Compound & Symmetry & Case & Theory & Result \\
\hline
triclinic C4H12F4O2S2Sn2 & P-1 & at p = 6 GPa & r2SCAN+D3(BJ) & longest distance from S to its first shell of neighbours 1.535 Å; change in volume -21.48 % \\
stibnite antimony sulfide & Pnma & (100) biaxial strain, ε = -0.75% & r2SCAN+D3(BJ) & longest distance from S to its first shell of neighbours 2.664 Å; strain normal to the (100) plane 0.656 % \\
monoclinic TiSn3S4Te4 & C2 & (100) biaxial strain, ε = +0.75% & r2SCAN & longest distance from S to its first shell of neighbours 2.671 Å; strain normal to the (100) plane -0.873 % \\
monoclinic ZrTiSSe3 & Pm & uniaxial strain ε = +1% along [001] & r2SCAN+rVV10 & longest distance from S to its first shell of neighbours 2.552 Å; mean transverse strain -0.199 % \\
monoclinic tetraphosphorus nonasulfide & P21/c & uniaxial strain ε = +1% along [100] & r2SCAN+D3(BJ) & longest distance from S to its first shell of neighbours 2.117 Å \\
monoclinic Pb5SnS6 & P2/m & at p = 4.5 GPa & r2SCAN & longest distance from S to its first shell of neighbours 2.940 Å; change in volume -6.544 % \\
triclinic C28H30O2S2 & P-1 & at p = 1.5 GPa & r2SCAN+D3(BJ) & longest distance from S to its first shell of neighbours 1.744 Å; change in volume -8.976 % \\
triclinic C26H12S8 & P-1 & at p = 1 GPa & rVV10 & longest distance from S to its first shell of neighbours 1.772 Å; change in volume -5.715 % \\